Calculated properties

BaCo2B2 in I4/mmm was studied in DFT (r2SCAN), where its density of states at the Fermi level equals 0.34 per eV per atom.

Within DFT (r2SCAN), NiPa$_{2}$S$_{5}$Sc in Cmc2$_{1}$, #36 is found to have a density of states at the Fermi level of 0.48 per eV per atom.

Sc2Pt3CuSi4 in P-4m2 was studied in DFT (r2SCAN), where its density of states at the Fermi level equals 0.44 per eV per atom.

FeGe$_{4}$Mg in I4/mcm, #140 was studied in DFT (r2SCAN), where its density of states at the Fermi level equals 0.19 per eV per atom.

Within DFT (r2SCAN), BiGa$_{2}$In$_{8}$ in C2/m, #12 is found to have a density of states at the Fermi level of 0.45 per eV per atom.

Within r²SCAN+rVV10, Ag$_{2}$Br$_{8}$CsRe in P-1, #2 is found to have a density of states at the Fermi level of 0.35 per eV per atom.

AlCo$_{3}$Si$_{5}$ in C2/c, #15 was studied in DFT (r2SCAN), where its density of states at the Fermi level equals 0.43 per eV per atom.

Within DFT (r2SCAN), Gd2YPt2CuIn3 in Amm2 is found to have a density of states at the Fermi level of 0.56 per eV per atom.

GeNb$_{2}$Zr in Cmcm, #63 was studied in DFT (r2SCAN), where its density of states at the Fermi level equals 0.53 per eV per atom.

Fe$_{5}$Se$_{4}$ in I4/m, #87 was studied in DFT (r2SCAN), where its density of states at the Fermi level equals 0.38 per eV per atom.

Within r²SCAN+rVV10, AgAlAu$_{2}$Te$_{4}$ in I-42m, #121 is found to have a density of states at the Fermi level of 0.61 per eV per atom.

Within r²SCAN+rVV10, In$_{6}$Se$_{7}$ in P2$_{1}$/m, #11 is found to have a density of states at the Fermi level of 0.004 per eV per atom.

Within DFT (r2SCAN), Ni$_{3}$Sc$_{2}$Si$_{5}$ in Ibam, #72 is found to have a density of states at the Fermi level of 0.27 per eV per atom.

HfRh5Zn4 in P4/mmm was studied in DFT (r2SCAN), where its density of states at the Fermi level equals 0.37 per eV per atom.

In$_{3}$La$_{2}$Pt$_{4}$ in Cmce, #64 was studied in DFT (r2SCAN), where its density of states at the Fermi level equals 0.50 per eV per atom.

Ca2Zn2Al in Immm was studied in DFT (r2SCAN), where its density of states at the Fermi level equals 0.41 per eV per atom.

GaSbY$_{2}$Zr$_{2}$ in I4mm, #107 was studied in DFT (r2SCAN), where its density of states at the Fermi level equals 0.85 per eV per atom.

Within DFT (r2SCAN), CoIr$_{2}$V in P4/mmm, #123 is found to have a density of states at the Fermi level of 0.58 per eV per atom.

Within DFT (r2SCAN), LaZn$_{2}$ in P-62m, #189 is found to have a density of states at the Fermi level of 0.58 per eV per atom.

AuFeLa$_{2}$N in P4/mmm, #123 was studied in DFT (r2SCAN), where its density of states at the Fermi level equals 0.54 per eV per atom.

InY$_{6}$Zn in I4/mmm, #139 was studied in DFT (r2SCAN), where its density of states at the Fermi level equals 0.51 per eV per atom.

Within DFT (r2SCAN), Cu$_{3}$GaY$_{4}$ in Pmm2, #25 is found to have a density of states at the Fermi level of 0.76 per eV per atom.

CaInSb in Cmcm, #63 was studied in r²SCAN+rVV10, where its density of states at the Fermi level equals 0.065 per eV per atom.

Ni$_{4}$P$_{4}$Ti$_{2}$Zr in Pm, #6 was studied in DFT (r2SCAN), where its density of states at the Fermi level equals 0.21 per eV per atom.

Within DFT (r2SCAN), Mg$_{2}$Ni$_{2}$Sn in Immm, #71 is found to have a density of states at the Fermi level of 0.42 per eV per atom.

Within r²SCAN+rVV10, PuRb$_{4}$Se$_{8}$U$_{3}$ in R-3m, #166 is found to have a density of states at the Fermi level of 0.19 per eV per atom.

Y2NiSn6 in Cmmm was studied in DFT (r2SCAN), where its density of states at the Fermi level equals 0.32 per eV per atom.

Ga$_{4}$Sc$_{4}$Y$_{5}$ in I4/m, #87 was studied in DFT (r2SCAN), where its density of states at the Fermi level equals 0.72 per eV per atom.

Al$_{3}$CuGe$_{2}$Zr$_{3}$ in P-62m, #189 was studied in DFT (r2SCAN), where its density of states at the Fermi level equals 0.17 per eV per atom.

Within DFT (r2SCAN), Au$_{3}$Ba$_{4}$Cu in Pmm2, #25 is found to have a density of states at the Fermi level of 0.73 per eV per atom.

Within DFT (r2SCAN), CoHf$_{6}$Zn$_{5}$ in Immm, #71 is found to have a density of states at the Fermi level of 0.47 per eV per atom.

Within DFT (r2SCAN), Sc2TiSnN in P4/mmm is found to have a density of states at the Fermi level of 0.44 per eV per atom.